{"formula": "hafnium oxide (HfO2)", "sg": "Pca2_1", "case": "substitutional W on the Hf site, charge +1, spin 1/2, about C1 symmetry, nucleus: Hf with 7 O at 2.03 to 2.26 Å, 3.48 Å from the atom with the most spin", "xc": "hybrid DFT (HSE06)", "remark": "hardly checked against measurements for such a metal; the electron may be partly the host's own; the isotropic part lacks core polarization", "isotropic ¹⁷⁷Hf hyperfine coupling a [MHz]": 8.80, "axial ¹⁷⁷Hf hyperfine coupling b (A∥ = a + 2b) [MHz]": 0.40}